Computed values

Formula; Space group; System; Method; Remark; Result
Ni2Si; Pnma; B migration by the interstitial mechanism; r2SCAN+rVV10 on rescaled r2SCAN geometries; "not checked against measurements; reaching this path from the most stable site may cost more"; "migration barrier for diffusion within the (100) plane (without zero-point energy) 0.97 eV; migration barrier for diffusion within the (100) plane (with zero-point energy from r2SCAN) 0.94 eV"
GeTe; R3m; polar rhombohedral structure, in shear on (10-11) along [-12-10], other stresses relaxed; r2SCAN; -; "true shear stress (at 1.4% shear strain) 0.55 GPa; true shear stress (at 2.4% shear strain) 0.95 GPa; true shear stress (at 3% shear strain) 1.15 GPa; true shear stress (at 3.5% shear strain) 1.35 GPa; true shear stress (at 4.4% shear strain) 1.66 GPa; true shear stress (at 5.2% shear strain) 1.97 GPa"
single Pd-for-Si substitution in the top atomic plane of the Ru/Si-terminated CsCl-type RuSi(110) slab; -; -; rev-vdW-DF2; -; "height of Pd above the clean surface's top atoms 0.30 Å; displacement of Pd from the lattice site 0.30 Å; distance from Pd to the nearest Si 2.66 Å; distance from Pd to the nearest Ru 2.71 Å; Bader charge of Pd -0.25 e; largest displacement of a host atom 0.29 Å"
reaction Ru(CH2CHCHCH2)(PhEt)* → Ru(CH2CHCHCH)(PhEt)* + H* on Ru(0001) precovered with 7.5 O per nm²; -; 1.59 nm² cell, PhEt: ethylbenzene; harmonic transition-state theory on RPBE//rev-vdW-DF2; "an adsorbate's ring lies on the surface, and has nearly left its metal; an adsorbed state may be short-lived; the barrier may be far too high, as the path may not begin at the reactant's lowest pose; may be too fast, as any rise to the separated fragments isn't counted; the reactant is unbound in this method, so this means little"; "log10 of the forward rate constant in s⁻¹ (200 °C) 3.4; log10 of the forward rate constant in s⁻¹ (300 °C) 5.0; log10 of the forward rate constant in s⁻¹ (400 °C) 6.2"
the aqueous cleavage of the Sn-O bond of Sn(OH)3-OSn(OH)3 (a cluster model of SnO2) by HF; -; 6 further explicit waters, etchant at 1 mol/L, a path on which the metal first binds the new group; ωB97M-V/SMD//B3LYP-D4; "this method missed its lab check; the vibrations don't confirm a saddle; includes the metal's uptake of water; the metal may hold too few waters; forms with a further bridge, which can be much lower, were left out"; Gibbs energy of the third transition state relative to the separated reactants (Sn-O breaks, 25 °C) -89.1 kJ/mol
amorphous ternary oxide containing indium and zinc in a mole ratio of 1 to 3; -; "In atom (neighbours O at 2.09, 2.13, 2.20, 2.21, 2.28 and 2.47 Å; nearest metal Zn at 3.05 Å), quenched sample no. 7, free of defects"; HSE06 ΔSCF on r2SCAN geometries; "not checked against measurements; a learned potential made the glass"; core-level In 3d binding-energy shift (relative to its element's mean in the defect-free film) 0.09 eV
sinoite (Si2N2O); -; substitutional vanadium on the silicon site, charge -1, spin 1, about C1 symmetry, nucleus: Si with 1 O at 1.63 Å and 3 N at 1.67 to 1.74 Å, 3.0 Å from the atom with the most spin; PBEsol on HSE06 geometries; the isotropic part lacks core polarization; "isotropic ²⁹Si hyperfine coupling a -15.2 MHz; axial ²⁹Si hyperfine coupling b (A∥ = a + 2b) -0.84 MHz"
amorphous ternary oxide containing gallium and zinc in a mole ratio of 1 to 2; -; "O atom (bonded to 1 Ga and 2 Zn; 3.11 Å from the defect) at interstitial H (charge -1; as H on metal; nearest metals Zn at 1.7 Å, Zn at 1.8 Å, Zn at 1.9 Å, Zn at 2.6 Å and Zn at 3.3 Å)"; HSE06 on r2SCAN geometries; "such values missed their lab check; a learned potential made the glass; usually not the lowest form at this charge"; quadrupole coupling C_Q of ¹⁷O -5.11 MHz
amorphous In-Ga-Zn oxide (In:Ga:Zn = 2:3:1); -; "O atom (bonded to 1 In, 1 Ga and 2 Zn; 3.31 Å from the defect) at an O vacancy holding one H (charge +1; as H on metal; the missing O was bonded to 1 In, 2 Ga and 1 Zn; nearest metals Ga at 2.0 Å, Zn at 2.1 Å, In at 2.3 Å, Ga at 2.4 Å and Ga at 3.4 Å)"; LAK on r2SCAN geometries; "such values missed their lab check; a learned potential made the glass; includes a lasting rearrangement of the glass"; quadrupole coupling C_Q of ¹⁷O -1.32 MHz
Mo3Si; Pm-3n, #223; free-standing (100) slab, 1.41 nm thick,, slab of 11 atomic layers ending in molybdenum/silicon planes on both sides; r2SCAN; -; density of states at the Fermi level 0.653 states/(eV atom)
cristobalite-like GeSe2; I-42d; interstitial W; G0W0 from r2SCAN + r2SCAN+rVV10 relaxation energies; "a lower state may be missing; spin-orbit coupling matters here, and is left out; less sure for a partly filled d or f shell; not converged with the cell's size; not checked against measurements"; "transition level above valence band (+1/0) 1.39 eV; transition level above valence band (-2/-3) 2.31 eV"
MgZnO2 in space group Pmc2₁ with 3.12% Sb substitution on the Zn sublattice, 6.6×10²⁰ cm⁻³; -; ordered alloy, periodic neutral dopants, undoped r2SCAN lattice, site symmetry m, no SOC; LAK on r2SCAN geometries; "not checked against measurements; another form is close in energy, and other methods may prefer it"; "shift on doping of the lowest level into which the conduction band edge splits -1.688 eV; spectral weight of the lowest level into which the conduction band edge splits 17 %; shift on doping of the second-lowest level into which the conduction band edge splits 0.227 eV; spectral weight of the second-lowest level into which the conduction band edge splits 82 %"